Compound	Space group	System	Method	Remark	Result
orthorhombic Ca₂TaPt₃Si₄	C222, #21	-	HSE06	-	density of states within about 0.4 eV of the Fermi level 0.306 states/eV per atom
tetragonal BaHAt(100) surface	P4/nmm, #129	film thickness 9.4 Å	HSE06	-	distance between the film's outermost nuclei 7.562 Å; shortest distance between two atoms 2.588 Å
monoclinic Na₃Tl₂Br₅(100) surface	C2/m, #12	film thickness 18.9 Å	PET-MAD-S 1.6 (machine-learned potential)	-	surface energy 0.23 J/m²
cubic Mg₂LaAg	F4̄3m, #216	strontium dopant on a lanthanum site, 1 out of 8	HSE06	-	substitution energy 0.92 eV
Ni3In	Pm-3m	Zr substituting for Ni, 1 in 24	BEEF-vdW	-	density of states within about 0.4 eV of the Fermi level 1.100 states/eV per atom; spin polarisation near the Fermi level -4.13 %; net spin moment of the cell 0.682 μB; largest spin moment on one atom 0.110 μB
monoclinic CsTiTe₂	C2/c, #15	-	PBEsol	doubtful: the gap is so narrow that the bands may be inverted	electron effective mass 1.61 electron masses
orthorhombic Ba₂Bi₂O₅	Pnma, #62	-	LDA	doubtful: it includes the strain energy of another functional's geometry	formation energy -2.15 eV per atom
tetragonal SrNbIr	P4/nmm, #129	-	PBEsol	without LO-TO splitting	highest zone-center phonon 248 cm⁻¹
tetragonal BaIrNiAs₂	I4̄m2, #119	-	OFR2	-	density of states within about 0.4 eV of the Fermi level 0.836 states/eV per atom
RbNaHgF6	P312	-	PET-MAD-S 1.6 (machine-learned potential)	without LO-TO splitting	highest zone-center phonon 453 cm⁻¹
tetragonal Nb₂TiMoC₄	I4̄m2, #119	silver dopant on a molybdenum site, 1 out of 4	PET-OMat-S (machine-learned potential)	-	substitution energy 4.14 eV
Hf6MnVN2	Amm2	-	PBEsol+DMFT	-	largest lasting moment of a d shell in the paramagnet 2.817 μB; largest instantaneous moment of a d shell 3.168 μB
rhombohedral La₃Y₅S₈	R3̄m, #166	neutral sulfur vacancy (next to 3 La and 3 Y), 32-atom supercell, elemental reference states	PBEsol	-	formation energy 4.54 eV
tetragonal Pt₃Au(110) surface	P4/mmm, #123	film thickness 7.9 Å	vdW-DF3-opt1	-	density of states within about 0.2 eV of the Fermi level 1.398 states/eV per atom
tetragonal LaAgCuGe₂	I4̄m2, #119	neutral lanthanum vacancy, simulation box of 25 atoms	r2SCAN	-	density of states within about 0.4 eV of the Fermi level 0.328 states/eV per atom
SnSi15	P3m1	neutral Si vacancy (site 2 of 15), 64-atom cell	HISS	-	density of states within about 0.4 eV of the Fermi level 0.059 states/eV per atom
cubic Fe₁₁Si₅	Pm3̄m, #221	-	PBEsol+SOC	-	density of states within about 0.4 eV of the Fermi level 0.790 states/eV per atom; largest spin moment on one atom 2.528 μB; largest orbital moment on one atom, in size 0.049 μB
hexagonal Ni₂Si₃	P6₃/mmc, #194	platinum dopant on a nickel site, 1 out of 12	vdW-DF2	-	density of states within about 0.4 eV of the Fermi level 0.272 states/eV per atom
trigonal Pt₂NiAgAl₆(112̄0) surface	P3m1, #156	film thickness 6.3 Å	SOGGA	-	density of states within about 0.2 eV of the Fermi level 0.402 states/eV per atom
hexagonal Ti₂N₂S	P6₃/mmc, #194	phosphorus dopant on a sulfur site, 1 out of 6	PBEsol	-	density of states within about 0.4 eV of the Fermi level 0.159 states/eV per atom
trigonal ordered Ga₀.₅Al₁.₅NP(112̄0) surface	P3m1, #156	film thickness 5.2 Å	PET-OMAD-S (machine-learned potential)	-	surface energy 0.84 J/m²
rutile RuO₂	-	-	HSE06	-	density of states within about 0.4 eV of the Fermi level 0.237 states/eV per atom
tetragonal Ti₂SiAs₃	P4̄m2, #115	-	PBEsol	-	density of states within about 0.4 eV of the Fermi level 0.332 states/eV per atom
orthorhombic CaTl₂O₄	Cmcm, #63	germanium dopant on a thallium site, 1 out of 12	PBEsol	-	substitution energy -2.55 eV